At the r²SCAN level, Be₆ZnS₂Se₅ in R3m shows an E_form of -0.97 eV/atom. According to AM05, CuSi in Immm has an E_form of 0.02 eV/atom. At the r²SCAN level, LuSbO3 in R3m shows an E_form of -2.58 eV/atom. According to r²SCAN, SbAlPAs in R3m has an E_form of -0.09 eV/atom. At the PET-OMAD-S (machine-learned potential) level, NaKS in F4̄3m shows an E_form of -1.03 eV/atom. At the GGA-PBEsol level, Zn₂Hg₂Se₃Te in P3m1 shows an E_form of -0.36 eV/atom. According to LDA, MgCdCu4O6 in Pmm2 has an E_form of -1.12 eV/atom. According to MS-B86bl, ZrTi5C6 in P-3m1 (remark: doubtful: it includes the strain energy of another functional's geometry) has an E_form of -0.88 eV/atom. At the LDA level, PbC₂Si₅ in Cm (remark: doubtful: it includes the strain energy of another functional's geometry) shows an E_form of 0.41 eV/atom. According to GGA-PBEsol, CuAlBi in P63mc has an E_form of 0.14 eV/atom. According to BEEF-vdW, Ti4Mo3Ir in Pmmm (remark: doubtful: it includes the strain energy of another functional's geometry) has an E_form of -0.32 eV/atom. According to PET-OMat-S (machine-learned potential), TiIr₂Ga in P4/mmm has an E_form of -0.69 eV/atom. At the MACE-MPA-0 (machine-learned potential) level, W₃Te₂S₄ in P1 (remark: doubtful: it includes the strain energy of another functional's geometry) shows an E_form of -0.52 eV/atom. At the SCAN level, KZnP in P6₃/mmc shows an E_form of -0.56 eV/atom. According to r2SCAN+D3(BJ)-ATM, ZrTiN₂ in P6̄m2 has an E_form of -1.86 eV/atom. At the PET-OMat-S (machine-learned potential) level, Cd₄SSe₂Te in P4̄m2 shows an E_form of -0.57 eV/atom. At the LDA level, Zr₃InB in Pm3̄m shows an E_form of -0.44 eV/atom. According to OFR2, SrMg3Ag2 in P6/mmm has an E_form of -0.19 eV/atom. According to LDA, Ti₂InAl₃ in Cmmm has an E_form of -0.35 eV/atom. According to LDA, RbTlI2 in R3m has an E_form of -1.27 eV/atom. According to BEEF-vdW, Ca₄BiS₂Br in I4/mmm has an E_form of -1.71 eV/atom. At the HSE06+D3(BJ) level, Ag₂Bi₂O₂SSe in P4mm (remark: doubtful: it includes the strain energy of another functional's geometry) shows an E_form of -0.72 eV/atom. At the LDA level, MgAs2O6 in P-31m shows an E_form of -1.84 eV/atom. According to HSE, Cs₄Sr₄AsPBi₂ in I4mm has an E_form of -0.83 eV/atom. According to AM05, Mg2Cd3S3Se2 in R3m (remark: doubtful: it includes the strain energy of another functional's geometry) has an E_form of -0.85 eV/atom. According to GGA-PBEsol, AuAlSiSe₄ in I4̄ has an E_form of -0.45 eV/atom. At the rVV10 level, Cd4SnSSe4 in R3m (remark: doubtful: it includes the strain energy of another functional's geometry) shows an E_form of -0.47 eV/atom. According to LAK, Cs₃Li₂Br₅ in Imm2 (remark: doubtful: it includes the strain energy of another functional's geometry) has an E_form of -2.05 eV/atom. At the PET-OMAD-S (machine-learned potential) level, Ca₂Zn₂SiAs in P6̄m2 shows an E_form of -0.58 eV/atom. According to r2SCAN+rVV10, HgGa₄Bi₄Se in R3m (remark: doubtful: it includes the strain energy of another functional's geometry) has an E_form of -0.05 eV/atom. According to optB88-vdW, HfMo₄Se₉Te in P3m1 has an E_form of -0.51 eV/atom. According to LDA, TiVN in P4/mmm has an E_form of -1.33 eV/atom.